First-principles data

1. [Al(CH₃O₃S)(H₂O)₅]²⁺ complex in water, octahedral, singlet, ligand bound by 1 sulfuryl O; ligand, in any protonation state: methanesulfonate: B3LYP-D4/C-PCM with 12 explicit outer waters mean bond length from Al to the ligand's sulfuryl O 1.893 Å, average Al–O_w bond distance 1.911 angstrom, number of H-bonds donated to outer-shell waters 9, number of H-bonds accepted by the solute from the outer waters 2